Calculated properties

Calculations on CuScTiS4 (Imma) with r2SCAN yield an ε_2^inter(0.5 eV) of 5.5, an ε_2^inter(0.75 eV) of 4.5, an ε_2^inter(1 eV) of 5.7, an ε_2^inter(1.25 eV) of 8.5, an ε_2^inter(1.5 eV) of 13 and an ε_2^inter(2 eV) of 12.